We ran r2SCAN+rVV10 on TbMg(100)/Ba2Nb5O9(001) and found that its W_sep is 2.38 J m-2, its shortest nearest-neighbour distance across the interface is 2.28 angstrom and its contact potential difference (CPD) is -0.20 eV.
We ran r2SCAN+rVV10 on WN(0001)/SrPd2(111) and found that its W_sep is 3.18 J m-2, its shortest nearest-neighbour distance across the interface is 2.37 angstrom and its contact potential difference (CPD) is 4.41 eV.
We ran r2SCAN+rVV10 on Zr2InN(0001)/LaYO3(100) (remark: this method failed a lab check: work of separation) and found that its W_sep is 2.15 J m-2.
We ran r2SCAN+rVV10 on Ti2AlN(0001)/YbIn(111) and found that its W_sep is 3.02 J m-2, its shortest nearest-neighbour distance across the interface is 2.91 angstrom and its contact potential difference (CPD) is 0.63 eV.
We ran r2SCAN+rVV10 on Zr2Ni(110)/Pb(111) and found that its W_sep is 2.39 J m-2, its shortest nearest-neighbour distance across the interface is 2.93 angstrom and its contact potential difference (CPD) is -0.17 eV.
We ran r2SCAN+rVV10 on P-4m2 AlGaAs2(001) [zincblende (100)] on P4/nmm AgLaOS(001) and found that its W_sep is 1.59 J m-2, its shortest nearest-neighbour distance across the interface is 2.30 angstrom and its interface dipole is 0.13 eV.
We ran r2SCAN+rVV10 on Bi(0001)/HoS(100) and found that its W_sep is 0.80 J m-2, its shortest nearest-neighbour distance across the interface is 3.22 angstrom and its contact potential difference (CPD) is 1.79 eV.
When the B2O3(01−11) (trigonal boria structure)–Cr(110) interface is calculated with r2SCAN+rVV10 (remark: this method failed a lab check: a work of adhesion's change between two substrates), the W_sep is 0.77 J m-2, the W_ad (capped at 2γ_metal) is 0.77 J m-2 and the equilibrium wetting angle θ_eq is 139 degrees.
We ran r2SCAN+rVV10 on KI(100)/RbGeI3(110) and found that its W_sep is 0.15 J m-2, its shortest nearest-neighbour distance across the interface is 3.34 angstrom and its interface dipole is -0.36 eV.
We ran r2SCAN+rVV10 on Dy2O3(110)/Mg2Si(110) and found that its W_sep is 1.22 J m-2, its shortest nearest-neighbour distance across the interface is 1.97 angstrom and its interface dipole is -2.15 eV.
We ran r2SCAN+rVV10 on P-3m1 MgBe2N2(10-11) on P21/c La2SiO5(10-1) and found that its W_sep is 1.30 J m-2, its shortest nearest-neighbour distance across the interface is 1.65 angstrom and its interface dipole is 0.53 eV.
When InSe(0001) (P63/mmc)/CdAs2O6(10-10) is calculated with r2SCAN+rVV10, the W_sep is 0.25 J m-2, the shortest nearest-neighbour distance across the interface is 3.11 angstrom and the interface dipole is -0.81 eV.
When AlP(110)/KNdS2(10-14) is calculated with r2SCAN+rVV10, the W_sep is 0.49 J m-2, the shortest nearest-neighbour distance across the interface is 2.33 angstrom and the interface dipole is 1.28 eV.
We ran r2SCAN+rVV10 on Tc(0001)/La2O2S(0001) (remark: this method failed a lab check: work of separation) and found that its W_sep is 1.44 J m-2.
When Sb2S3(100)/SmSF(001) is calculated with r2SCAN+rVV10, the W_sep is 0.36 J m-2, the shortest nearest-neighbour distance across the interface is 2.96 angstrom and the interface dipole is -0.47 eV.
When Sb2Te(0001)/SrNb2O6(011) is calculated with r2SCAN+rVV10 (remark: this method failed a lab check: work of separation), the W_sep is 0.34 J m-2.
We ran r2SCAN+rVV10 on cubic ZnS(110)/Bi2Te2Se(0001) and found that its W_sep is 0.25 J m-2, its shortest nearest-neighbour distance across the interface is 3.30 angstrom and its interface dipole is 0.30 eV.
When P63/mmc Cr2AlC(0001) on P63/m Ca5P3O12F(0001) is calculated with r2SCAN+rVV10 (remark: this method failed a lab check: work of separation), the W_sep is 0.65 J m-2.
We ran r2SCAN+rVV10 on Ni3C(10-14)/Rb2PtCl6(100) (remark: this method failed a lab check: work of separation) and found that its W_sep is 0.42 J m-2.
When CsPbF3(100)/La2O2S(0001) is calculated with r2SCAN+rVV10, the W_sep is 0.62 J m-2, the shortest nearest-neighbour distance across the interface is 2.24 angstrom and the interface dipole is -0.23 eV.
We ran r2SCAN+rVV10 on P63/mmc Hf(10-10) on I4/mmm La2O2Te(102) (remark: this method failed a lab check: work of separation) and found that its W_sep is 1.41 J m-2.
When Pm-3m YPd3(100) on Pnma Mg2SiO4(101) is calculated with r2SCAN+rVV10 (remark: this method failed a lab check: work of separation), the W_sep is 1.83 J m-2.
We ran r2SCAN+rVV10 on WSe2(0001)/AgAlSe2(101) and found that its W_sep is 0.26 J m-2, its shortest nearest-neighbour distance across the interface is 2.96 angstrom and its interface dipole is -0.26 eV.
When Pt2Te3(0001)/GeS(001) is calculated with r2SCAN+rVV10 (remark: this method failed a lab check: work of separation), the W_sep is 0.29 J m-2.